First-principles data

Q: What does r²SCAN give for AcLi₆Sb₃ (space group R3̄m) (elements: metals)?
A: The formation energy E_f of the most favorable swap defect between two different elements is 2.30 eV.

Q: What does B3LYP give for chalcopyrite CuBS₂?
A: The magnetization M is 0.0 μB/atom.

Task: estimate the r²SCAN result for the (101̄0) surface of TaSc₂CO₂ (space group P6₃/mmc).
Answer: γ_surf 0.6 J/m^2

Q: What does r²SCAN give for TiAlLaSrO₆ (space group R3)?
A: The mass density is 5.80 g/cc, the energy relative to competing phases is 8 meV per atom and the cohesive energy of the solid is 6.63 eV/atom.

Q: What does r²SCAN give for CoCaC₂ (space group Cmcm)?
A: The mean atomic volume is 13 Å³/atom.

Task: estimate the optB86b-vdW result for Bi₅InO₁₈N₄F₂ (space group P2).
Answer: magnetization M 0.0 μB/atom

Task: estimate the r²SCAN result for MoNb₄O₁₃ (space group P1).
Answer: mean atomic volume 12 Å³/atom

Task: estimate the r²SCAN result for Pt₂ReTa₄ (space group P2₁/m).
Answer: magnetization M 0.0 μB/atom